DFT results

free-standing (110) slab of monoclinic (P21/c) ZrO2 with 5 cation layers, pristine surface by r2SCAN+rVV10 (remark: not checked against measurements) -> cation sublattice layer spacing L1–L2 (L1 at the face with the higher vacuum level E_vac) 1.881 Å, cation sublattice layer spacing L2–L3 (L1 at the face with the higher vacuum level E_vac) 1.606 Å, cation sublattice layer spacing L3–L4 (L1 at the face with the higher vacuum level E_vac) 2.207 Å, cation sublattice layer spacing L4–L5 (L1 at the face with the higher vacuum level E_vac) 1.313 Å
isolated slab with 12 metal-atom layers built from bulk ferroelectric Pca21 Hf0.5Zr0.5O2 in the (001) orientation, 1 × (F⁻ adsorbate on the positive side, substitutional F at an O site on the negative side) per 26 Å² cell, Hf and Zr occupying alternate planes, polar along c by r2SCAN+rVV10 (remark: not checked against measurements) -> cation sublattice layer spacing L1–L2 (L1 at the positive face of the polarization P) 2.392 Å, cation sublattice layer spacing L2–L3 (L1 at the positive face of the polarization P) 2.511 Å, cation sublattice layer spacing L3–L4 (L1 at the positive face of the polarization P) 2.516 Å, cation sublattice layer spacing L4–L5 (L1 at the positive face of the polarization P) 2.526 Å, cation sublattice layer spacing L5–L6 (L1 at the positive face of the polarization P) 2.527 Å, cation sublattice layer spacing L6–L7 (L1 at the positive face of the polarization P) 2.528 Å
isolated slab with 8 metal-atom layers built from bulk ferroelectric Pca21 HfO2 in the (100) orientation, bulk P ∥ c, clean slab by r2SCAN+rVV10 (remark: not checked against measurements) -> distance between cation planes 1 and 2, counting inward from the surface (average of top and bottom faces) 2.646 Å, distance between cation planes 2 and 3, counting inward from the surface (average of top and bottom faces) 2.632 Å, distance between cation planes 3 and 4, counting inward from the surface (average of top and bottom faces) 2.620 Å, distance between cation planes 4 and 5, counting inward from the surface (average of top and bottom faces) 2.618 Å